First-principles data

When the dissociation of adsorbed SiHCl3 into adsorbed SiHCl2 and adsorbed Cl on the Si-terminated (021) surface of ZrSi2 (c < a < b setting) is calculated with harmonic transition-state theory on r2SCAN+rVV10//rev-vdW-DF2 (remark: the same calculation in rev-vdW-DF2 missed its lab check on barriers; the saddle is mainly another motion than the bond's breaking), the log10 of the forward rate constant in s⁻¹ (200 °C) is 8.5, the log10 of the forward rate constant in s⁻¹ (300 °C) is 9.1, the log10 of the forward rate constant in s⁻¹ (400 °C) is 9.6, the log10 of the backward rate constant in s⁻¹ (300 °C, per site at unit coverages) is -5.0 and the log10 of the reaction probability per collision from the gas (300 °C) is -3.7.
When the reaction H2O* + Cl* → HCl* + OH* on Ru(0001) precovered with 5.9 Cl per nm² (1.02 nm² cell) is calculated with harmonic transition-state theory on RPBE//rev-vdW-DF2, the log10 of the forward rate constant in s⁻¹ (200 °C, per site at unit coverages) is 0.5, the log10 of the forward rate constant in s⁻¹ (300 °C, per site at unit coverages) is 2.7, the log10 of the forward rate constant in s⁻¹ (400 °C, per site at unit coverages) is 4.3 and the log10 of the backward rate constant in s⁻¹ (300 °C, per site at unit coverages) is 13.1.
We ran harmonic transition-state theory on optB88-vdW//rev-vdW-DF2 on CH3CHCH2* → CH3CHCH* + H* on Rh(100) (remark: the same calculation in rev-vdW-DF2 missed its lab check on barriers) and found that its log10 of the forward rate constant in s⁻¹ (200 °C) is 9.2, its log10 of the forward rate constant in s⁻¹ (300 °C) is 9.9, its log10 of the forward rate constant in s⁻¹ (400 °C) is 10.3, its log10 of the backward rate constant in s⁻¹ (300 °C, per site at unit coverages) is 8.3 and its log10 of the reaction probability per collision from the gas (300 °C) is 0.0.
We ran harmonic transition-state theory on rev-vdW-DF2 on the surface dissociation step N2(ad) → 2 N(ad) on iridium(100) (remark: this method missed its lab check on barriers) and found that its log10 of the forward rate constant in s⁻¹ (200 °C) is 0.0, its log10 of the forward rate constant in s⁻¹ (300 °C) is 2.0, its log10 of the forward rate constant in s⁻¹ (400 °C) is 3.4, its log10 of the backward rate constant in s⁻¹ (300 °C, per site at unit coverages) is 4.4 and its log10 of the reaction probability per collision from the gas (300 °C) is -7.6.
We ran harmonic transition-state theory on RPBE//rev-vdW-DF2 on the reaction Al(EtCp)(CH3)2* → Al(CH3)2* + (EtCp)* on Al-terminated NiAl(100) (remark: an adsorbate's ring lies on the surface, and has nearly left its metal; no saddle, as the path falls straight to the products) and found that its log10 of the forward rate constant in s⁻¹ (200 °C) is 13.0, its log10 of the forward rate constant in s⁻¹ (300 °C) is 13.1 and its log10 of the forward rate constant in s⁻¹ (400 °C) is 13.1.
When the reaction Co(iPr-dad)2* → Co(CH3CH(CH3)NCHCNCH(CH3)CH3)(iPr-dad)* + H* on Si-terminated CoSi2(111) precovered with 4.0 I per nm² (1.49 nm² cell, iPr-dad: 1,4-diisopropyl-1,4-diazabutadiene) is calculated with harmonic transition-state theory on RPBE//rev-vdW-DF2 (remark: may be too fast, as any rise to the separated fragments isn't counted; the reactant is unbound in this method, so this means little), the log10 of the forward rate constant in s⁻¹ (200 °C) is -3.4, the log10 of the forward rate constant in s⁻¹ (300 °C) is -0.6 and the log10 of the forward rate constant in s⁻¹ (400 °C) is 1.5.
When the reaction MoO2(acac)2* → MoO(acac)2* + O* on Mo(321) precovered with 7.8 H per nm² (1.67 nm² cell, acac: acetylacetonate) is calculated with harmonic transition-state theory on RPBE//rev-vdW-DF2 (remark: the barrier may be far too high, as the path may not begin at the reactant's lowest pose; no saddle was found on the path; may be too fast, as any rise to the separated fragments isn't counted), the log10 of the forward rate constant in s⁻¹ (200 °C) is 1.7, the log10 of the forward rate constant in s⁻¹ (300 °C) is 3.8, the log10 of the forward rate constant in s⁻¹ (400 °C) is 5.2 and the log10 of the reaction probability per collision from the gas (300 °C, if the layer doesn't block it) is 0.0.
When F transfer to the surface (MoF6* → MoF5* + F*) on the Si-terminated (112) slab of tetragonal MoSi2 with a preadsorbed H layer of 7.3 atoms nm⁻² (1.24 nm² of surface per periodic cell) is calculated with harmonic transition-state theory on r2SCAN+rVV10//rev-vdW-DF2 (remark: the same calculation in rev-vdW-DF2 missed its lab check on clean surfaces' barriers; the layer rearranges into a higher form than its reference, and a lower one may exist; a ligand has nearly left the adsorbed molecule; the surface itself rearranges; the saddle is mainly another motion than the bond's breaking; may be too fast, as any rise to the separated fragments isn't counted), the log10 of the forward rate constant in s⁻¹ (200 °C) is 7.5, the log10 of the forward rate constant in s⁻¹ (300 °C) is 8.4 and the log10 of the forward rate constant in s⁻¹ (400 °C) is 9.0.
We ran harmonic transition-state theory on rev-vdW-DF2 on the reaction Hf(N(CH3)2)3(Cp)* → Hf(N(CH3)2)3* + (Cp)* on Hf/N-terminated HfN(100) (remark: this method missed its lab check on barriers; a much lower path may exist; only an estimate, as no saddle converged) and found that its log10 of the forward rate constant in s⁻¹ (200 °C) is 2.2, its log10 of the forward rate constant in s⁻¹ (300 °C) is 4.4, its log10 of the forward rate constant in s⁻¹ (400 °C) is 5.9, its log10 of the backward rate constant in s⁻¹ (300 °C, per site at unit coverages) is -7.3 and its log10 of the reaction probability per collision from the gas (300 °C) is 0.0.
We ran harmonic transition-state theory on r2SCAN+rVV10//rev-vdW-DF2 on AlI3* → AlI2* + I* on Cl-precovered, Al-terminated Al3Ta(110) (8.6 Cl/nm²) (1.4 nm² of surface per periodic cell) (remark: the same calculation in rev-vdW-DF2 missed its lab check on clean surfaces' barriers; the surface itself rearranges; the layer rearranges into a lower form than its reference; the layer has a lower arrangement that the search missed; counts from the reactant's rearranged layer; may include a further rebuilding of the surface; may be too fast, as any rise to the separated fragments isn't counted) and found that its log10 of the forward rate constant in s⁻¹ (200 °C) is -2.6, its log10 of the forward rate constant in s⁻¹ (300 °C) is 0.0 and its log10 of the forward rate constant in s⁻¹ (400 °C) is 1.9.
We ran harmonic transition-state theory on r2SCAN+rVV10//rev-vdW-DF2 on Al(C2H5)2–acetylacetonate bond scission, Al(C2H5)2(acac)* → Al(C2H5)2* + acac*, on the aluminum-terminated Ni2Al3(10-11) surface (acac: acetylacetonate) (remark: the same calculation in rev-vdW-DF2 missed its lab check on barriers; no saddle was found on the path) and found that its log10 of the forward rate constant in s⁻¹ (200 °C) is 1.7, its log10 of the forward rate constant in s⁻¹ (300 °C) is 3.9, its log10 of the forward rate constant in s⁻¹ (400 °C) is 5.5, its log10 of the backward rate constant in s⁻¹ (300 °C, per site at unit coverages) is 6.7 and its log10 of the reaction probability per collision from the gas (300 °C) is 0.0.
We ran harmonic transition-state theory on r2SCAN+rVV10//rev-vdW-DF2 on Cl transfer from adsorbed SiCl4 to the surface, leaving adsorbed SiCl3, on Si-terminated C54-TiSi2(111) already bearing 1.7 C6H6 per square nanometer (1.82 nm² of surface per periodic cell) (remark: the same calculation in rev-vdW-DF2 missed its lab check on clean surfaces' barriers; may be too fast, as any rise to the separated fragments isn't counted) and found that its log10 of the forward rate constant in s⁻¹ (200 °C) is 5.7, its log10 of the forward rate constant in s⁻¹ (300 °C) is 6.9, its log10 of the forward rate constant in s⁻¹ (400 °C) is 7.7 and its log10 of the reaction probability per collision from the gas (300 °C, if the layer doesn't block it) is -5.0.
When the elementary step Zr(C2H4)Cl3* → ZrCl3* + C2H4* on the Al-terminated D0₂₃-ZrAl3(110) slab is calculated with harmonic transition-state theory on rev-vdW-DF2 (remark: this method missed its lab check on barriers), the log10 of the forward rate constant in s⁻¹ (200 °C) is 1.5, the log10 of the forward rate constant in s⁻¹ (300 °C) is 3.5, the log10 of the forward rate constant in s⁻¹ (400 °C) is 5.0 and the log10 of the backward rate constant in s⁻¹ (300 °C, per site at unit coverages) is 7.6.